DFT results

[r²SCAN] Cd4 Pb1 Te5 in C2/m: electronic density of states near the Fermi level (within about 0.2 eV) = 0.051 states/eV per atom